Calculated properties

When silver gallium selenide (#115) is calculated with r2SCAN+rVV10 and r2SCAN, the highest figure of merit for piezoelectric energy harvesting is 0.28 GPa.

We ran r2SCAN+U and HSE06 on CaV4O10 (Pmm2) and found that its elastic constant C11 is 201 GPa, its elastic constant C12 is 96.4 GPa, its elastic constant C13 is 31.5 GPa, its elastic constant C22 is 172 GPa, its elastic constant C23 is 26.9 GPa and its elastic constant C33 is 43.2 GPa.